Simulation summary

Crystal  Symmetry  System  Theory  Remark  Result
tetragonal dichromium boride  -  point defect Cl<sub>B</sub>, x_Cl = 25%  r2SCAN-L  -  electronic DOS in a window of about ±0.4 eV centered on the Fermi energy 0.937 states/eV per atom
USn3  Pm-3m  (111) surface, 5.2 Å film  r2SCAN  not the ground state; doubtful: it includes the strain energy of another functional's geometry  E<sub>surf</sub> 0.56 J m⁻²